Simulation summary

With GAM, we obtain for rhombohedral NaGeCl<sub>3</sub> (R3c) (+1.5% biaxial strain in the (0001) plane) a low-frequency dielectric constant of 5.7.
Calculations on rhombohedral potassium metaniobate (R3m) (+1% biaxial strain in the (11-20) plane) with DFT-r2SCAN yield an E<sub>strained</sub> − E<sub>unstrained</sub> of 1.932 meV atom⁻¹ and a direction-averaged in-plane stress σ<sub>ip</sub> (positive for tension) of 2.335 GPa.
With WC, we obtain for orthorhombic IrRu<sub>5</sub>CrTi (Amm2) (at 8 GPa) an electronic DOS in a window of about ±0.2 eV centered on the Fermi energy of 1.009 states/eV per atom.
Calculations on MgLaCu2 (Fm-3m) (+1.2% biaxial strain in the (111) plane) with HSE12s yield a volume of 21.3 Å^3/atom.
Calculations on tetragonal VZr<sub>2</sub>HfN<sub>4</sub> (I4/mmm) (on the lattice of HfZr2NbN4) with DFT-HSE06 yield a calculated electronic band gap of 0.00 eV.
With r²SCAN+rVV10, we obtain for monoclinic MgK<sub>2</sub>GeSe<sub>3</sub>S (Cm) a volume of 25.7 Å^3/atom.
Calculations on cubic SnLu<sub>3</sub>C (Pm-3m) with optB88-vdW yield a volume of 21.3 Å^3/atom.
Calculations on BeCd3Se4 (I-42m) with DFT-PBEsol yield a conduction-band effective mass of 0.10 mₑ.
With DFT-r2SCAN, we obtain for tetragonal CaBa<sub>3</sub> (P4/mmm) a calculated electronic band gap of 0.00 eV.
With r²SCAN+D3(BJ)-ATM, we obtain for orthorhombic calcium trisulfide (Aea2) a volume of 21.9 Å^3/atom.
With r²SCAN+D3(BJ), we obtain for Na2ThBr5Cl (Cm) a maximum zone-centre phonon frequency ω<sub>max</sub> of the modelled cell of 254.7 cm⁻¹ and a mixing enthalpy with respect to P-31m Na<sub>2</sub>ThBr<sub>6</sub> and P-31m Na<sub>2</sub>ThCl<sub>6</sub> of 1.089 meV atom⁻¹.
With HSE06+BSE, we obtain for trigonal Ca<sub>2</sub>SrS<sub>3</sub> (P-3m1) (on the lattice of SrCa2Se3) a lowest direct exciton binding energy of 0.462 eV and an index of refraction n at a wavelength of 589 nm accounting for electron-hole attraction of 2.338.